First-principles data

1. a free-standing (001) film of 12 cation layers cut from monoclinic (P21/c) Hf0.5Zr0.5O2, Hf and Zr in alternate planes, bare: r2SCAN+rVV10 (remark: not checked against measurements) surface stress along the 5.11 Å cell edge (tensile positive) 3.07 N/m, surface stress τ transverse to the 5.11 Å unit-cell edge (τ > 0 tensile) 4.48 N/m, shear surface stress along the 5.11 Å cell edge (absolute value) 5.47 N/m